Simulation summary

At the r²SCAN+rVV10 level, tetragonal ZnP4 (P41212, no. 92) shows a ΔE_f of -0.2 eV/atom.